DFT results

ScRuP in P-62m, r2SCAN structure | r2SCAN+SOC + Boltzmann transport with a constant mean free path (remark: the same calculation in r2SCAN missed its lab check; so anisotropic that a polycrystal's value can lie far from the mean) | ordinary low-field Hall coefficient RH for B ∥ a at 295 K (negative for electrons): -2.99 ×10⁻¹⁰ m³/C | 295 K low-field ordinary Hall coefficient (B along c, electrons negative, holes positive): 53.4 ×10⁻¹⁰ m³/C | directionally averaged low-field Hall coefficient R0 at T = 295 K: 15.8 ×10⁻¹⁰ m³/C
Ru at the Σ3 (111)[11̄0] symmetric tilt grain boundary in bcc Mo, substitutional solute on the Mo site, 5.82 atoms nm⁻² | LAK + Landauer transport (remark: the same calculation in r2SCAN missed its lab check on pure metals' clean boundaries; may not be converged) | RA_doped − RA_clean: 0.553 fΩ m² | RA product: 1.36 fΩ m² | R̄: 61.3 % | ballistic Landauer conductance per unit area: 0.4505 ×10¹⁵ S/m²
reaction ScCl* + H* → Sc* + HCl* on Sc/Si-terminated ScSi(010) (axes c < a < b) | r2SCAN+rVV10//rev-vdW-DF2 (remark: the same calculation in rev-vdW-DF2 missed its lab check; the program warned about an electronic state; freeing the products takes more than this barrier; probably too high; only an estimate, as no saddle converged; a reactant or product has no intact minimum) | activation energy relative to the separately adsorbed reactants: 3.22 eV
amorphous In-Ga-Zn oxide (In:Ga:Zn = 2:1:1), Zn atom (bonded to 4 O; 3.15 Å from the defect) at an O vacancy (charge 0; the missing O was bonded to 4 In; nearest metals In at 1.9 Å, In at 2.2 Å, In at 2.6 Å, In at 2.7 Å and Zn at 3.2 Å) | HSE06 on r2SCAN geometries (remark: such values missed their lab check; a learned potential made the glass; the sign means little, as η is near 1) | C_Q(⁶⁷Zn): 27.8 MHz
freestanding ZrO₂ membrane with (001) faces and 6 cation layers, derived from the polar oIII polymorph (Pca2_1), polar c axis, 1×2 supercell, 2 OH⁻ adsorbed on the positive surface and as many H⁺ on the negative, 1 Sr substituting for Zr and 1 O vacancy, all per 53 Å² cell, dopants in the central layers | r2SCAN+rVV10 (remark: not checked against measurements) | solution energy relative to rock-salt SrO and monoclinic ZrO₂: 0.189 eV per Sr
gas-phase dissociation Zn(O2CH)⁻ (rearranged) → Zn + O2CH⁻ | ωB97M-V//ωB97X-D3(BJ) (remark: not checked against measurements) | reaction energy for dissociation at 0 K: 0.63 eV
unimolecular decomposition of the free SOF cation to O + SF⁺ | ωB97M-V//ωB97X-D3(BJ) (remark: not checked against measurements) | reaction energy for dissociation at 0 K: 5.77 eV
amorphous indium gallium zinc oxide with an atomic ratio of In:Ga:Zn = 2:1:2, O atom (bonded to 2 In and 2 Zn; 3.56 Å from the defect) at interstitial H (charge -1; as a hydroxyl; nearest metals In at 2.6 Å, In at 2.6 Å, Zn at 2.7 Å, Zn at 2.8 Å and Zn at 3.0 Å) | HSE06 on r2SCAN geometries (remark: such values missed their lab check; a learned potential made the glass; it may ionize in a larger cell; metals trap two of the electrons, and in HSE06 such forms are almost never as stable as charge +1; includes a lasting rearrangement of the glass) | oxygen-17 quadrupolar coupling C_Q: -3.59 MHz
bare ruthenium(0001), dicarbonyl(cyclopentadienyl)cobalt adsorbed on a full inhibitor layer of aniline (bound by aniline → C6H6N* + ½ H2; 1.9 per nm²), less one molecule per cell,, 1.57 nm² of surface per supercell | transition-state theory on r2SCAN+rVV10 (remark: not checked against measurements; with estimated vibrations) | activation energy for molecular desorption from the Arrhenius equation at 250 °C: 3.97 eV | log10(A_des / s⁻¹) for molecular desorption at 250 °C: 18.6 | log10(k_des/s⁻¹) for molecular desorption at 150 °C: -28.7 | log10(k_des/s⁻¹) for molecular desorption at 250 °C: -19.6 | log10(k_des/s⁻¹) for molecular desorption at 350 °C: -13.5
LaSi₂ in I4₁/amd, point defect Laᵢ | PBEsol + transition-state theory with r2SCAN vibrations (remark: the same calculation in r2SCAN missed its lab check on diffusion in compounds; its lowest form is La on Si's site plus Si interstitial; a lower path may exist) | log10 of the defect diffusivity in the basal plane in cm²/s at 300 °C: -9.4
amorphous indium gallium zinc oxide with an atomic ratio of In:Ga:Zn = 5:1:3, Zn atom (bonded to 3 O; to 4 O without the defect; 1.73 Å from the defect) at an O vacancy (charge 0; the missing O was bonded to 1 Ga and 2 Zn; nearest metals Ga at 1.6 Å, Zn at 1.7 Å, Zn at 1.7 Å, Zn at 3.0 Å and Zn at 3.2 Å) | DFT-r2SCAN (remark: not checked against measurements; a learned potential made the glass; with the core hole its sign may differ) | initial-state Zn 1s core-level shift (CLS) from the mean Zn binding energy in the defect-free film: 0.59 eV | initial-state contribution to the Zn 1s binding energy shift, referenced to the same atom with no defect present: 0.90 eV
NH₂- and NH-covered beta-phase Si₃N₄(0001) (6.0 and 6.0 per nm², respectively), N atom (in C8H24N4Ta; bonded to 2 C and Ta; accepting an H bond from N; one of 4 alike) of the adsorbed product of the step N-H* + Ta(NMe2)5 → N-Ta(NMe2)4* + HNMe2, coverage = 0.67/nm2 | r2SCAN ΔSCF on r2SCAN+rVV10 geometries (remark: not checked against measurements; the product may have lower forms) | core-level N 1s binding-energy shift (relative to N bonded to 2 C and Ta in gaseous Ta(NMe2)5, the mean over its unlike such atoms): -1.22 eV | initial-state part of the N 1s shift (relative to N bonded to 2 C and Ta in gaseous Ta(NMe2)5, the mean over its unlike such atoms): -0.37 eV | final-state (screening) part of the N 1s shift (relative to N bonded to 2 C and Ta in gaseous Ta(NMe2)5, the mean over its unlike such atoms): -0.85 eV
gas-phase dissociative ionization e⁻ + SnMe3(CH2SiMe3) → SnMe2(CH2SiMe3)⁺ + CH3 + 2 e⁻ | B2GP-PLYP-D3(BJ)//ωB97X-D3(BJ) (remark: not checked against measurements) | minimum energy thermochemically required for the reaction at 0 K: 8.87 eV
SiO₂/Si₀.₇₅Ge₀.₂₅(110) system with the in-plane lattice parameter fixed to that of Si, Si atom (bonded to 3 O at 1.62 to 1.64 Å and 1 Si at 2.54 Å; 1.4 Å from the defect's centre; 2.2 Å into the amorphous SiO2 from the interface) at an O vacancy (charge 0; 0.9 Å into the amorphous SiO2 from the interface) in a stack | r2SCAN ΔSCF on HSE06 geometries (remark: atoms' shifts narrowly missed their lab check; one small model of the interface; the frozen core made Si's shifts 12% too large in test molecules) | defect-induced shift in the Si 2p binding energy of the same atom: -0.84 eV
gaseous WO2(NH2), name: amidodioxotungsten | ωB97M-V//ωB97X-D3(BJ) | W 5d character of the vertically ionized orbital: 55 % | W 6s character of the vertically ionized orbital: 29 % | O 2p character of the vertically ionized orbital: 10 % | hole-orbital RMS radius (vertical ionisation): 1.4 Å
Ti(CH3C(CH2)CH3)(N(CH3)2)2Cl adsorbed on Al-terminated γ-TiAl(110) | r2SCAN+rVV10//rev-vdW-DF2 (remark: the same calculation in rev-vdW-DF2 missed its lab check; some starts fell apart, so it may be short-lived; the slab's lower magnetic state isn't used) | formation energy relative to Ti(s), CH₄(g), NH₃(g), HCl(g) and H₂(g): 3.13 eV
the gas-phase dissociation FeCpCl(CO) → FeCl(CO) + Cp | r2SCAN-D4//ωB97X-D3(BJ) (remark: not checked against measurements; a ground state's spin is unsure) | 0 K bond dissociation energy: 2.65 eV
clean (111) surface of copper, Si atom (in SiH3; bonded to 3 H, and to 3 Cu of the surface) of the adsorbed product of the step SiH4 → SiH3* + H*, coverage = 1.14/nm2 | r2SCAN ΔSCF on r2SCAN+rVV10 geometries (remark: not checked against measurements; the product may have lower forms) | ΔEB(Si 2p3/2) relative to Si bound to 4 H in SiH₄(g), with the adsorbate-free work function φ added to the Fermi-referenced EB: -2.66 eV | initial-state contribution to ΔCEBE(Si 2p3/2) w.r.t. Si bonded to 4 H in an isolated SiH₄ molecule, with the work function φ of the adsorbate-free slab added: 0.85 eV | core-hole screening part of ΔEB(Si 2p3/2) relative to Si coordinated by 4 H in SiH₄(g), with the adsorbate-free work function Φ added: -3.51 eV
wurtzite-structure AlN alloyed with Sc at 25% cation-site occupancy, Sc atoms filling entire columns along c, relaxed lattice, Al₃₆Sc₁₂N₄₈ simulation cell | r2SCAN+rVV10 | mean Born effective charge of Al, ⊥ c: 2.61 e | mean c-axis Born effective charge of Al: 2.67 e | mean Born effective charge of Sc, ⊥ c: 3.02 e | mean c-axis Born effective charge of Sc: 3.31 e | mean Born effective charge of N, ⊥ c: -2.72 e | mean c-axis Born effective charge of N: -2.83 e
OH-terminated a-MoO₃ (4.1 OH/nm²) as a model for molybdenum native oxide, reaction [C4H9S]* + HfCl4 → Cl* + [C4H9S]HfCl3 at a full inhibitor layer of butanethiol (bound by BuSH + OH* → C4H9S* + H2O; 4.1 per nm²), 10 Pa gas pressure, 1.46 nm² cell | transition-state theory on HSE06-D3(BJ)//r2SCAN+rVV10 (remark: not checked against measurements; from a constrained structure, not a true saddle; one patch of a glass that a learned potential made; the products lie above the transition state; with estimated vibrations) | kB T² d ln k/dT for the reaction from the adsorbed state at 250 °C: 1.61 eV | log10 of the rate constant from the adsorbed state in s⁻¹ at 250 °C: -2.4 | log10 of the reaction probability per surface collision at 250 °C: -16.0
carbon incorporated at one Si lattice site 2.7 Å beneath the IrSi(011) surface (Si-terminated), cell edges b₀ < a₀ < c₀, C sits off the site in the optimized structure | rev-vdW-DF2 (remark: this method missed its lab check on pure metals) | ΔE for host + CH₄(g) → host with C in place of one Si + 2 H₂(g) + Si(s): 4.29 eV | E_segr from a like site at 4.5 Å depth to this site (negative if exothermic): -0.68 eV
Ni–I bond cleavage in adsorbed NiI, leaving Ni* and I*, on NiSi₂(111) with Si termination | rev-vdW-DF2 (remark: this method missed its lab check) | Ea from the adsorbed reactant: 0.46 eV
bare TiN(100), reaction [C4H10O3P]* + Mo(cht)(CO)3 → [C4H10O3P]Mo(cht)(CO)2* + CO (Mo(cht)(CO)3 = tricarbonyl(cycloheptatriene)molybdenum) at a full inhibitor layer of butylphosphonic acid (bound by BuPO3H2 → PC4H10O3* + ½ H2; 5.6 per nm²), less one molecule per cell,, 1.78 nm² cell | r2SCAN+rVV10 (remark: not checked against measurements; a higher saddle may lie on the way; a spectator ligand has slipped on or left its metal; its electronic state is in doubt) | reaction barrier from the adsorbed state: 3.40 eV
Ir (fcc) sigma-7 (321)[1̄11] symmetric tilt grain boundary with Ti solute, area per solute atom of 0.83 nm² | DFT-PBEsol (remark: the same calculation in r2SCAN missed its lab check) | solute segregation energy to the lowest-energy site from a substitutional site in bulk Ir (negative if bound): -0.04 eV